DFT results

Compound & Symmetry & System & Functional & Remark & Result \\
\hline
tetragonal WMoCuAl5 & P4/mmm & - & PBEsol & - & density of states within about 0.2 eV of the Fermi level 0.118 states/eV per atom \\
TaVS5 & I4mm & at 0.5 GPa & PW91 & - & density of states within about 0.2 eV of the Fermi level 0.592 states/eV per atom \\
rhombohedral GaAl & R-3m & - & AM05 & - & density of states within about 0.2 eV of the Fermi level 0.412 states/eV per atom; mean Fermi velocity 13.92 10⁵ m/s \\
LaPd5 & P6/mmm & - & vdW-DF-C09 & - & density of states within about 0.2 eV of the Fermi level 0.809 states/eV per atom \\
MnBiAlTe4 & - & sheet & RPBE & doubtful & density of states within about 0.2 eV of the Fermi level 0.122 states/eV per atom; spin polarisation near the Fermi level 82.33 % \\
D022 NbAl3 & - & 3 GPa & PBEsol & - & density of states within about 0.2 eV of the Fermi level 0.133 states/eV per atom \\
hexagonal CoRhAl6 & P-6m2 & - & r²SCAN & - & density of states within about 0.2 eV of the Fermi level 0.175 states/eV per atom \\
tetragonal YNi2Ge2 & I4/mmm & - & PBE & - & density of states within about 0.2 eV of the Fermi level 0.679 states/eV per atom \\
orthorhombic Nb4ZrN5 & Immm & - & PBE & - & density of states within about 0.2 eV of the Fermi level 0.367 states/eV per atom \\
orthorhombic LiAg3 & Cmmm & lattice fixed to that of AuAg3 & LDA & - & density of states within about 0.2 eV of the Fermi level 0.306 states/eV per atom; mean Fermi velocity 10.42 10⁵ m/s \\
RhCuAl4 & P4/mmm & - & r²SCAN & - & density of states within about 0.2 eV of the Fermi level 0.427 states/eV per atom \\
rhombohedral In2NAs & R3m & ε_[0001] = +2%, uniaxial & PBEsol & - & density of states within about 0.2 eV of the Fermi level 0.168 states/eV per atom; energy relative to the unstrained cell 3.140 meV/atom; uniaxial stress, positive in tension 2.375 GPa \\
tetragonal CaAu2Si2 & I4/mmm & lattice fixed to that of LaAu2Si2 & RPBE & - & density of states within about 0.2 eV of the Fermi level 0.283 states/eV per atom \\
rhombohedral MoCoNiSi3 & R3m & -0.8% equibiaxial strain in (0001) & PBE & - & density of states within about 0.2 eV of the Fermi level 0.588 states/eV per atom \\
tetragonal CuAlO2 & P4/mmm & 12 GPa & PBE & - & density of states within about 0.2 eV of the Fermi level 0.261 states/eV per atom; mean Fermi velocity 1.915 10⁵ m/s \\
InH2F & P4/mmm & +1.5% uniaxial strain along [001] & LDA & - & density of states within about 0.2 eV of the Fermi level 0.071 states/eV per atom; energy relative to the unstrained cell 2.585 meV/atom; uniaxial stress, positive in tension 3.546 GPa \\
hexagonal TaCu & P63/mmc & - & revPBE & doubtful & density of states within about 0.2 eV of the Fermi level 0.458 states/eV per atom; mean Fermi velocity 3.344 10⁵ m/s \\
tetragonal ZnZr2 & I4/mmm & - & PBEsol & - & density of states within about 0.2 eV of the Fermi level 1.127 states/eV per atom; mean Fermi velocity 3.014 10⁵ m/s \\
orthorhombic Hf2Au3Al3 & Amm2 & lattice fixed to that of Hf2Au3Ga3 & LAK & - & density of states within about 0.2 eV of the Fermi level 0.413 states/eV per atom \\
Ti2InN MAX phase & - & 9 GPa & PW91 & - & density of states within about 0.2 eV of the Fermi level 0.484 states/eV per atom \\
BaCuSnSe4 & I4mm & - & revPBE & - & density of states within about 0.2 eV of the Fermi level 0.728 states/eV per atom \\
orthorhombic WMoN2 & Pmm2 & - & vdW-DF-cx & - & density of states within about 0.2 eV of the Fermi level 0.520 states/eV per atom; mean Fermi velocity 5.524 10⁵ m/s \\
VNbCN & R3m & - & r²SCAN & - & density of states within about 0.2 eV of the Fermi level 0.424 states/eV per atom; mean Fermi velocity 4.511 10⁵ m/s \\
KCo2SbAs & I4mm & -2.25% uniaxial strain along [001] & LDA & - & density of states within about 0.2 eV of the Fermi level 0.442 states/eV per atom \\
orthorhombic FeNiB2 & Pmc21 & ε_[010] = +1.6%, uniaxial & PBEsol & doubtful & density of states within about 0.2 eV of the Fermi level 0.231 states/eV per atom \\
orthorhombic CoAgB2 & Amm2 & - & PBEsol & - & density of states within about 0.2 eV of the Fermi level 0.425 states/eV per atom; mean Fermi velocity 2.852 10⁵ m/s \\
trigonal PbSi3C2Ge2 & P3m1 & - & PBEsol+D3 & - & density of states within about 0.2 eV of the Fermi level 0.178 states/eV per atom \\
orthorhombic VTaO4 & Cmmm & +2.4% uniaxial deformation along [001], cell otherwise fixed & PBE & doubtful: the average over energy may be far from the value at the Fermi level itself, and can even change the other way & density of states within about 0.2 eV of the Fermi level 0.584 states/eV per atom \\
monoclinic Ti2SiGe & C2/m & - & optB88-vdW & - & density of states within about 0.2 eV of the Fermi level 0.553 states/eV per atom; mean Fermi velocity 3.329 10⁵ m/s \\
orthorhombic Cr2ZrTiN4 & Pmm2 & ε_[010] = +1.5%, uniaxial & PBEsol & - & density of states within about 0.2 eV of the Fermi level 0.273 states/eV per atom; spin polarisation near the Fermi level -47.56 %; largest spin moment on one atom 2.282 μB; energy relative to the unstrained cell 3.201 meV/atom; uniaxial stress, positive in tension 7.165 GPa \\
alpha-MoB2 & P6/mmm & - & PBE & - & density of states within about 0.2 eV of the Fermi level 0.501 states/eV per atom; mean Fermi velocity 6.425 10⁵ m/s \\
Ca2P & R-3m & -0.5% biaxial strain in the (0001) plane & PBE+D3(BJ) & - & density of states within about 0.2 eV of the Fermi level 0.663 states/eV per atom; mean Fermi velocity 2.830 10⁵ m/s; energy relative to the unstrained cell 0.348 meV/atom; mean in-plane stress, positive in tension -0.360 GPa \\